Simulation summary

* pyrochlore gadolinium stannate, 1s core orbital of oxygen: HSE06 binding energy from the valence band top 526.55 eV